We ran r2SCAN+U on Rb4Fe2O5 (C2/c) and found that its V/N is 20 Å3/atom.